DFT results

- Rb2ZnSiTe4 (space group C2): HSE calculated band gap 2.3 eV
- OH2BrCl3 (space group Cm): vdW-DF2 calculated band gap 1.7 eV
- SrGa3 (space group Cmcm): the RPA on formation and cohesion (on PBEsol's orbitals) formation energy by the RPA -0.48 eV per atom, cohesive energy by the RPA 2.85 eV per atom
- LiAuC2 (space group P-6m2): DD-r²SCANH with spin-orbit coupling excess of the least direct gap over the band gap by DD-r2SCANH 0.29 eV